Task: estimate the AFQMC result for zinc-blende BP (F-43m) (on the r2SCAN structure).
Answer: energy required to separate the solid into free neutral atoms 5.26 eV/atom
Experiment gives BP (F-43m) a cohesive energy of 984 kJ/mol, or 5.1 eV per atom (heats of formation).

Task: estimate the AFQMC result for ScCl3 (R-3) (structure from r2SCAN with the rVV10 vdW correction).
Answer: energy required to separate the solid into free neutral atoms 4.44 eV/atom
In the lab, it shows a cohesive energy of 4.45 eV per atom (heats of formation).

Q: What does r2SCAN+rVV10 give for antifluorite Na2S?
A: The energy required to separate the solid into free neutral atoms is 3.05 eV/atom.
In the lab, Na2S (Fm-3m) shows a cohesive energy of 2.94 eV per atom (heats of formation).

Task: estimate the r²SCAN result for Ba3Sr2Ti5O15 (C2/m).
Answer: energy required to separate the solid into free neutral atoms 6.45 eV/atom

Q: What does r2SCAN+rVV10 give for empressite (AgTe)?
A: The energy required to separate the solid into free neutral atoms is 2.89 eV/atom.

Q: What does r²SCAN give for trirutile ZnTa2O6?
A: The energy required to separate the solid into free neutral atoms is 6.61 eV/atom.

Q: What does r²SCAN give for chalcopyrite AgInS2?
A: The energy required to separate the solid into free neutral atoms is 3.36 eV/atom.

Task: estimate the r²SCAN result for CdCl2-type NiCl2 (R-3m).
Answer: energy required to separate the solid into free neutral atoms 3.49 eV/atom
As measured, it has a cohesive energy of 3.37 eV per atom (heats of formation).

Q: What does r2SCAN+rVV10 give for CuP2 (P2_1/c)?
A: The energy required to separate the solid into free neutral atoms is 3.91 eV/atom.

Q: What does r2SCAN+rVV10 give for Cs2Ag2TiS4 (P42/mcm)?
A: The energy required to separate the solid into free neutral atoms is 3.99 eV/atom.

Task: estimate the r²SCAN result for Tl6SI4 (P4/mnc).
Answer: energy required to separate the solid into free neutral atoms 2.55 eV/atom

Q: What does r²SCAN give for LiIO3 (P63)?
A: The energy required to separate the solid into free neutral atoms is 3.27 eV/atom.

Q: What does r²SCAN give for pyrite-type NiSe2 (Pa-3)?
A: The energy required to separate the solid into free neutral atoms is 3.56 eV/atom.

Q: What does diffusion Monte Carlo give for claudetite (As2O3) (P2_1/c) (structure from r2SCAN with the rVV10 vdW correction)?
A: The energy required to separate the solid into free neutral atoms is 4.09 eV/atom.
In experiments on it, the cohesive energy is 4.1007 eV per atom (claudetite, 0 K).

Q: What does diffusion Monte Carlo give for Ir2S3 (Pbcn) (at the r2SCAN geometry)?
A: The energy required to separate the solid into free neutral atoms is 4.89 eV/atom.
As measured, it has a cohesive energy of 5.06 eV per atom.

Q: What does r2SCAN+rVV10 give for half-Heusler TiCoSb (F-43m)?
A: The energy required to separate the solid into free neutral atoms is 4.90 eV/atom.